Within mBEEF, the (010) surface of Ge3Si (Pmm2) (13.0 Å film, hydrogen-capped) is found to have an electron affinity of 3.9 eV.
tetragonal Li<sub>2</sub>CdSiTe<sub>4</sub> (I-42m) was studied in HSE06, where its shear modulus (Hill average) equals 12.76 GPa, its Young's modulus (Hill average) equals 33.39 GPa, its elastic constant C11 equals 44.48 GPa, its elastic constant C12 equals 27.96 GPa, its elastic constant C13 equals 21.17 GPa and its elastic constant C33 equals 36.14 GPa.